Q: What does PET-MAD-S 1.6 (machine-learned potential) give for Th4N4BrCl3 in I4mm?
A: The shear sound speed (polycrystalline) is 2.277 km/s and the θD from elastic constants is 277.0 K.

Q: What does PET-MAD-S 1.6 (machine-learned potential) give for Ag3AuSe2 in R32 (uniaxial ε_[11-20] = +2%, ε⊥ = 0)?
A: The frequency of the lowest Γ-point optical mode (negative values denote imaginary frequencies) is 39.65 cm⁻¹.

Q: What does PET-OMAD-S+D3(BJ) (machine-learned potential) give for SnInPSe in P3m1 (remark: without LO-TO splitting)?
A: The highest optical phonon frequency at Γ is 308 cm⁻¹.

Q: What does HSE06 give for β-CoGa ([001], [110] shear strain component = +4.5%) (remark: without LO-TO splitting)?
A: The highest optical phonon frequency at Γ is 271 cm⁻¹.

Task: estimate the PBEsol result for XA-type Fe2CoSi (biaxially strained by +1.5% in the (001) plane, cell otherwise fixed).
Answer: frequency of the lowest Γ-point optical mode (negative values denote imaginary frequencies) 249.6 cm⁻¹

Task: estimate the HSE06 result for HgCd3S2Te2 in P3m1.
Answer: calculated band-gap energy 0.51 eV

Q: What does evGW0@r2SCAN give for Sr2CdSe3 in Immm?
A: The calculated lowest direct band-gap energy E_dir is 2.718 eV.

Task: estimate the HSE12s result for VInSbF6 in P3 (under biaxial strain of +1% in the (0001) plane).
Answer: magnetic moment per atom 0.33 Bohr magnetons per atom

Q: What does PBEsol give for InGaPSb in Cc?
A: The maximum phonon frequency at Γ (simulation cell) is 344.9 cm⁻¹ and the ΔH_mix relative to In2PSb (I-42d) and Ga2PSb (I-42d) is 6.293 meV atom⁻¹.

Task: estimate the PBEsol result for Ba2NiPdO6 in P3m1 (remark: doubtful).
Answer: average electronic part of the relative permittivity 6.158 and orientationally averaged refractive index in the long-wavelength limit 2.481

Q: What does rMS-RPBEl give for Ta2Ru in I4/mmm?
A: The N(E) within ~0.2 eV of EF is 0.886 states/eV per atom and the average band velocity magnitude at EF is 3.859 10⁵ m/s.

Task: estimate the HSE06 result for Mg3TaRh4 in R-3m.
Answer: N(E) within ~0.2 eV of EF 0.242 states/eV per atom